At the PBE0-D3(BJ)//ωB97X-D3(BJ) level, gas-phase WS2 fragmenting into WS and atomic sulfur (remark: not checked against measurements; a ground state's spin is unsure) shows a dissociation energy at 0 K of 5.38 eV.

At the B2GP-PLYP-D3(BJ)//ωB97X-D3(BJ) level, the gas-phase dissociation SiBr(OMe) → SiBr + OCH3 (remark: not checked against measurements) shows a dissociation energy at 0 K of 4.75 eV.

At the r2SCAN ΔSCF on r2SCAN+rVV10 geometries level, a C atom (in C7H6O; bonded to H and 2 C; one of 5 alike) of reacted benzaldehyde (inserted into a surface Si-N bond) on amorphous Si3N4 with areal densities of 4.3 × 10¹⁴ NH2/cm² and 4.3 × 10¹⁴ NH/cm² (at a coverage of 0.86/nm²) (remark: not checked against measurements; one small patch, and a learned potential made the glass; the surface is metastable, as it has a lower form; other products may be lower) shows a core-level C 1s binding-energy shift (relative to C bonded to H and 2 C in gaseous benzaldehyde, 1.38 and 1.39 Å from its heavy neighbours) of -1.17 eV, an initial-state part of the C 1s shift (relative to C bonded to H and 2 C in gaseous benzaldehyde, 1.38 and 1.39 Å from its heavy neighbours) of -0.24 eV and a final-state (screening) part of the C 1s shift (relative to C bonded to H and 2 C in gaseous benzaldehyde, 1.38 and 1.39 Å from its heavy neighbours) of -0.93 eV.

At the r2SCAN meta-GGA level, a freestanding 0.35-nm-thick (001)-oriented thin film of orthorhombic Ni2Si in Pnma (6 atomic planes, both surfaces ending in Ni 0.64 Å above the adjacent Si plane as cut) shows a Fermi-level DOS per atom of 0.517 states/(eV atom).

According to transition-state theory on rev-vdW-DF2//r2SCAN+rVV10, HfI4 adsorbed on a full inhibitor layer of (dimethylamino)trimethylsilane (bound by SiMe3(NMe2) + H* → SiC3H9* + C2H7N; 2.5 per nm²), less one molecule per cell, on amorphous HfO2 with 6.7×10¹⁴ OH/cm² (supercell area of 1.19 nm²) (remark: not checked against measurements; it binds more strongly between the inhibitors; one patch of a glass that a learned potential made; with estimated vibrations) has an Arrhenius E_des for intact molecular desorption at 250 °C of 0.89 eV, a log10 of the molecular desorption rate constant in s⁻¹ at 150 °C of 8.6, a log10 of the molecular desorption rate constant in s⁻¹ at 250 °C of 10.7 and a log10 of the molecular desorption rate constant in s⁻¹ at 350 °C of 12.0.

At the rev-vdW-DF2 level, the CH2CO/Rh(211) adsorption system shows a shortest C–Rh bond length between adsorbate and surface of 2.07 angstrom, a shortest O–Rh bond length between adsorbate and surface of 2.10 angstrom, an intra-adsorbate C–H bond length of 1.10 angstrom, a C–C bond length in the adsorbate of 1.48 angstrom and an intra-adsorbate C–O bond length of 1.36 angstrom.

At the ωB97M-V//ωB97X-D3(BJ) level, the gas-phase dissociation Si(NEt2)(OMe)3⁺ → Si(NEt2)(OMe)2 + OCH3⁺ (rearranged) (remark: not checked against measurements) shows an E_diss at 0 K of 4.94 eV.

At the RPBE//rev-vdW-DF2 level, the reaction Ir(EtCp)(cod)(g) + 27/8 HCHO(g) → Ir(s) + 21/8 cyclo[C(CHCH3)CHCHCHCH](g) + 27/8 H2O(g) (cod: 1,5-cyclooctadiene) (remark: this method missed its lab check, putting depositions too far uphill) shows an electronic energy of reaction of -1.97 eV, a Gibbs free energy change at 200 °C for gaseous reactants and products each at 1 bar of -3.49 eV, a Gibbs free energy change at 300 °C for gaseous reactants and products each at 1 bar of -3.81 eV and a Gibbs free energy change at 400 °C for gaseous reactants and products each at 1 bar of -4.13 eV.

According to CCSD(T)//PBE0-D3(BJ), the gas-phase reaction Te(NHtBu)2 → Te(NHtBu) + NHtBu (remark: not checked against measurements) has a DH_298 (bond dissociation enthalpy) of 211.7 kJ mol⁻¹.

According to PBE0-D3(BJ) on r2SCAN+rVV10 geometries, the reaction Si-Si + H2 → Si-H + H-Si of one molecule with one Si-Si bond in hydrogenated amorphous silicon carbide (SiC:H) with 42% H (modelled as Si40C44H60) (at one 2.41 Å bond picked as typical, with the attacked Si bonded to 3 C and 1 Si, and the leaving Si to 3 C and 1 Si at angles of 100°, 104° and 118° to the bond) (remark: the glass is a bond-switching model) has a calculated zone-centre energy gap of the cell prior to the molecule's arrival of 4.57 eV and a calculated zone-centre energy gap of the cell at the product geometry of 4.61 eV.

According to RPBE//r2SCAN+rVV10, a full inhibitor layer of 1-hexyne (bound by BuCCH → C6H9* + ½ H2) on clean molybdenum (110) surface (1.54 nm² surface unit cell, packing density 5.9 molecules/nm²) (remark: r2SCAN+rVV10 missed its lab check on layers' densities and losses) has a mean per-molecule reaction energy (ΔE) of -1.54 eV and an energy change on re-adsorption of the most loosely bound inhibitor molecule of 0.35 eV.

At the r2SCAN with spin–orbit coupling + Boltzmann transport with a constant mean free path level, hexagonal Zr5AlSn3 in P63/mcm (r2SCAN-optimized geometry) (remark: not checked against measurements) shows a transverse orbital magnetoresistance Δρ/ρ at Bλ = 100 T nm (averaged over three axes) of 4.7 %, a transverse orbital magnetoresistance Δρ/ρ at Bλ = 1000 T nm (averaged over three axes) of 89 %, a longitudinal orbital magnetoresistance Δρ/ρ at Bℓ = 100 T nm, averaged over three axes of 1.8 % and a longitudinal orbital magnetoresistance Δρ/ρ at Bℓ = 1000 T nm, averaged over three axes of 25 %.

At the ωB97M(2) with measured sublimation enthalpies and rev-vdW-DF2's formation energy of the solid level, the reaction MoCl5(g) + 13/4 SiH2I2(g) → MoSi2(s) + 5/4 SiCl4(g) + 13/2 HI(g) (remark: the same calculation in ωB97M-V missed its lab check) shows a 298 K reaction enthalpy of -2.13 eV.

At the r2SCAN+rVV10 level, the reaction Si-C + H2O → Si-OH + H-C of one molecule with one Si-C bond in hydrogenated amorphous silicon carbonitride (SiCN:H) with 39% H (modelled as Si36N22C28H54) (at one 1.89 Å bond picked as typical, with the attacked Si bonded to 3 N and 1 C, and the leaving C to 2 H and 2 Si at angles of 107°, 110° and 115° to the bond) (remark: this method missed its lab check on reaction energies; the glass is a bond-switching model) shows a reaction energy relative to the gas-phase molecule and the pristine glass (negative = exothermic) of 0.12 eV.

At the LAK on r2SCAN geometries level, an O atom (bonded to 2 In and 1 Ga; 3.68 Å from the defect) at an O vacancy holding one H (charge +1; as H on metal; the missing O was bonded to 2 In and 2 Ga; nearest metals In at 2.2 Å, Ga at 2.4 Å, Ga at 2.4 Å, In at 2.8 Å and Ga at 3.4 Å) in amorphous In-Ga oxide (In:Ga = 1:1) (remark: such values missed their lab check; a learned potential made the glass) shows an oxygen-17 quadrupolar coupling C_Q of 4.33 MHz.

At the DFT (PBEsol) level, a 5-atom Ir cluster on monolayer WSe2 (unreacted with the surface) (remark: the same calculation in r2SCAN+rVV10 missed its lab check) shows an energy of the heaped or upright form less the flat-lying form of -1.80 eV.

At the ωB97M-V//r2SCAN+rVV10 level, the reaction MoCl5 → MoCl4* + Cl* at a full inhibitor layer of bis(dimethylamino)dimethylsilane (bound by SiMe2(NMe2)2 + H* → SiC4H12N* + C2H7N; 2.3 per nm²), less one molecule per cell, on hydroxylated m-ZrO2(-111) with 4.5 bridging OH/nm² (supercell area of 1.33 nm²) (remark: not checked against measurements; in the adsorbed product the ligand only bridges to the surface; other bonds change too) shows a reaction energy to the adsorbed products, relative to the separated reactants of -3.78 eV.

According to PBEsol on HSE06 geometries, a boron vacancy in c-BN (charge -2, spin 1/2, about C3v symmetry, nucleus: B with 4 N at 1.56 to 1.57 Å, 2.86 Å from the atom with the most spin, mean of 3 alike) (remark: not a gapped ground state in this method) has a ¹¹B Fermi contact term A_iso of -1.34 MHz, a b(¹¹B) (A∥ = a + 2b) of 0.55 MHz, a nuclear quadrupole coupling constant of ¹¹B of 0.10 MHz and a Voronoi atomic spin population ρ of -0.001 electrons.

According to r2SCAN with half a core hole, an O atom (neighbours Zn at 1.95 Å (which has 4 O), Zn at 2.00 Å (4 O), Zn at 2.03 Å (4 O), Zn at 2.10 Å (4 O)) in a-InZnO (In:Zn = 1:3) (pristine structure from quench run 4, 1 eV line broadening, absolute energy scale set by the measured peak of ZnO) (remark: not checked against measurements; a learned potential made the glass) has a peak absorption cross section at the oxygen K edge (1st peak out of 2) of 1.47 Mb and a σ_abs at O K-edge peak 2 of 2 of 0.79 Mb.

At the r2SCAN-D4//PBE0-D3(BJ) level, the gas-phase reaction PdI2 → PdI + I (remark: not checked against measurements) shows a DH_298 (bond dissociation enthalpy) of 191.8 kJ mol⁻¹.

According to PBEsol on r2SCAN+rVV10 geometries, Ruddlesden-Popper Sr4Ti3O10 with 2 Al for Ti and 1 O vacancy in 2 formula units (lowest arrangement found, stress-free, space group Amm2, the ideal Ruddlesden-Popper cell's axes a ≤ b) (remark: not checked against measurements) has an average Born effective charge of Sr along the a axis of 2.41 e, a site-averaged b-axis Born effective charge of strontium of 2.41 e, a mean Born effective charge Z*_cc of Sr of 2.70 e, an average Born effective charge of Ti along the a axis of 6.28 e, a site-averaged b-axis Born effective charge of titanium of 6.28 e and a mean Born effective charge Z*_cc of Ti of 5.92 e.

At the CCSD(T)//ωB97X-D3(BJ) level, MoO(NH2)2(g) dissociating to MoO(NH2)(g) and NH2(g) (remark: not checked against measurements; some of this molecule's thresholds have a large triples correction; a ground state's spin is unsure) shows a dissociation energy at 0 K of 3.73 eV.

According to ωB97M-V//ωB97X-D3(BJ), the gas-phase reaction H2O + SiH(NH2)3 → H2 + Si(OH)(NH2)3 (second reactant: a molecular model of a hydride on nitride; surface modeled: silicon nitride) has an Eckart tunnelling factor κ at 100 °C for the highest TS of 2, an Eckart tunnelling factor κ at 200 °C for the highest TS of 1.5, an Eckart tunnelling factor κ at 300 °C for the highest TS of 1.3 and an Eckart tunnelling factor κ at 400 °C for the highest TS of 1.2.

At the optB88-vdW//rev-vdW-DF2 level, the reaction 3 Al(CH3CH(CH2)CH3)3(g) + 1/3 [CuCl]3(g) → CuAl2(s) + Al(CH3CH(CH2)CH3)2Cl(g) + 7 CH3C(CH2)CH3(g) + 7/2 H2(g) (remark: this method missed its lab check, putting depositions too far uphill) shows an electronic energy of reaction of 3.24 eV, a Gibbs free energy change at 200 °C for gaseous reactants and products each at 1 bar of -3.50 eV, a Gibbs free energy change at 300 °C for gaseous reactants and products each at 1 bar of -4.69 eV and a Gibbs free energy change at 400 °C for gaseous reactants and products each at 1 bar of -5.89 eV.